Simulation summary

| compound | space group | system | theory | remark | calculated electronic band gap [eV] |
|---|---|---|---|---|---|
| tetragonal Y2Sc4Sn3O2 | I4/mmm, #139 | (101) surface, 8.5 Å thick layer | optB88-vdW | doubtful: the gap is so narrow that the bands may be crossed or inverted | 0.04 |